Simulation summary

| Formula | Case | Functional | Remark | Zn 2p BE shift vs. mean Zn BE of the defect-free film [eV] |
|---|---|---|---|---|
| amorphous In-Zn oxide (In:Zn = 1:5) | Zn atom (neighbours O at 1.88, 1.89 and 1.89 Å; nearest metal Zn at 2.74 Å; 2.58 Å from the defect) at an O vacancy (charge +2; the missing O was bonded to 2 In and 2 Zn; nearest metals Zn at 2.0 Å, In at 2.4 Å, Zn at 2.6 Å, In at 2.9 Å and Zn at 3.3 Å) | HSE06 ΔSCF on r2SCAN geometries | not checked against measurements; a learned potential made the glass; without the cell's charged background, about 0.2 eV higher per unit of positive charge | 0.74 |
| a-GaZnO (Ga:Zn = 1:2) | Zn atom (with a share of the trapped electrons; neighbours O at 1.94, 1.98 and 2.00 Å; nearest metal Zn at 2.50 Å; 1.76 Å from the defect) at an O vacancy with one H 3.9 Å away (charge -1; as H on metal; the missing O was bonded to 4 Zn; the metals nearest to the vacant site are Zn at 1.6 Å, Zn at 1.8 Å, Zn at 1.9 Å, Zn at 2.1 Å and Zn at 2.9 Å) | r2SCAN ΔSCF | not checked against measurements; a learned potential made the glass; it may ionize in a larger cell; metals trap two of the electrons, and in HSE06 such forms are almost never as stable as charge +1; without the cell's charged background, about 0.2 eV higher per unit of positive charge | -0.61 |
| a-GaZnO (Ga:Zn = 1:5) | Zn atom (with a share of the trapped electrons; neighbours O at 1.94, 2.04 and 2.08 Å; nearest metal Zn at 2.40 Å; 4.01 Å from the defect) at interstitial H (charge -1; as a hydroxyl; nearest metals Zn at 2.3 Å, Zn at 2.3 Å, Ga at 2.4 Å, Zn at 2.4 Å and Zn at 2.6 Å) | HSE06 ΔSCF on r2SCAN geometries | not checked against measurements; a learned potential made the glass; it may ionize in a larger cell; metals trap two of the electrons, and in HSE06 such forms are almost never as stable as charge +1; without the cell's charged background, about 0.2 eV higher per unit of positive charge | -0.75 |